r²SCAN+rVV10//rev-vdW-DF2 gives Al(CH3)2Cl* + NiCl2* -> Al(CH3)2Cl2* + NiCl* on Al-terminated Ni2Al3 (10-11) (remark: this method puts whole depositions too far uphill) a reaction energy (each species adsorbed separately) of 0.16 eV.